Computed values

PBEsol run on NbWS4, two-dimensional crystal, +1% biaxial strain in its plane finished: electron work function = 5.95 eV
PET-MAD-S 1.6 (machine-learned potential) run on ordered Ge0.25Si0.75O2 [C2/m], +2% uniaxial strain along [001] finished: V/N = 8.2 Å³/atom
PBEsol run on Mo2AgTe4 [Fd-3m], on the lattice of Cr2AgTe4 finished: net magnetic moment μ = 0.53 μB/atom
vdW-DF run on Sc2In3AlN6 [P2/m] finished: CBM effective mass = 0.12 m₀
PBEsol run on BC2N [P2221], +2% uniaxial strain along [001] finished: V/N = 5.9 Å³/atom
PBEsol run on W2MoO9 [P-3m1], +2.4% biaxial strain in the (11-20) plane, other dimensions held finished: mean distance to the closest neighbouring atom = 1.897 Å, shortest O–neighbor distance in the first coordination shell = 1.877 Å, largest O–ligand distance in the first coordination shell = 2.008 Å
PBEsol run on MnCo3PbSi3 [R3] finished: net magnetic moment μ = 0.26 μB/atom
PBEsol run on Nb3Mo3PtAl [Pmm2], -0.75% biaxial strain in the (100) plane finished: electronic density of states near the Fermi level (within about 0.2 eV) = 1.110 states/eV per atom, energy relative to the unstrained structure = 3.023 meV atom⁻¹, average in-plane normal stress (+ tensile, − compressive) = -3.594 GPa